At the r2SCAN meta-GGA level, mottramite (PbCuVO4(OH)) (remark: has imaginary modes) shows a most imaginary phonon frequency of -24 cm⁻¹, a highest phonon frequency ω_max of 3351 cm⁻¹ and a highest zone-centre LO frequency of 3351 cm⁻¹.

At the r2SCAN meta-GGA level, monoclinic Ba3RuO6 (#12) (remark: has imaginary modes) shows a most imaginary phonon frequency of -33 cm⁻¹.

According to r2SCAN meta-GGA, monoclinic SnPO4 (#12) (remark: has imaginary modes) has a most imaginary phonon frequency of -78 cm⁻¹ and a highest phonon frequency ω_max of 1196 cm⁻¹.

According to r2SCAN+rVV10, Bi-II (remark: has imaginary modes) has a most imaginary phonon frequency of -37 cm⁻¹ and a highest phonon frequency ω_max of 103 cm⁻¹.

According to r2SCAN meta-GGA, tetragonal La2AuO4 (#139) (remark: has imaginary modes) has a most imaginary phonon frequency of -130 cm⁻¹.

At the r2SCAN+U level, hematophanite (Pb4Fe3O8Cl) (remark: has imaginary modes) shows a most imaginary phonon frequency of -188 cm⁻¹ and a highest phonon frequency ω_max of 729 cm⁻¹.

According to r2SCAN meta-GGA, tetragonal Sr2CaWO6 (remark: has imaginary modes) has a most imaginary phonon frequency of -85 cm⁻¹ and a highest phonon frequency ω_max of 838 cm⁻¹.

At the r2SCAN meta-GGA level, monoclinic CaCuGe2O6 (#15) (remark: has imaginary modes) shows a most imaginary phonon frequency of -55 cm⁻¹, a highest phonon frequency ω_max of 866 cm⁻¹ and a highest zone-centre LO frequency of 861 cm⁻¹.

According to r2SCAN meta-GGA, monoclinic SrCuRuO5 (#15) (remark: has imaginary modes) has a most imaginary phonon frequency of -51 cm⁻¹.

At the r2SCAN meta-GGA level, rhombohedral La3BiSn4O14 (#166) (remark: has imaginary modes) shows a most imaginary phonon frequency of -66 cm⁻¹ and a highest phonon frequency ω_max of 711 cm⁻¹.

At the r2SCAN+rVV10 level, tetragonal Ba2Ca2BiSbS (#107) (remark: has imaginary modes) shows a most imaginary phonon frequency of -39 cm⁻¹, a highest phonon frequency ω_max of 398 cm⁻¹ and a highest zone-centre LO frequency of 398 cm⁻¹.

At the r2SCAN+U level, CaMgCo2F8 (Cmmm) (remark: has imaginary modes) shows a most imaginary phonon frequency of -49 cm⁻¹, a highest phonon frequency ω_max of 566 cm⁻¹ and a highest zone-centre LO frequency of 566 cm⁻¹.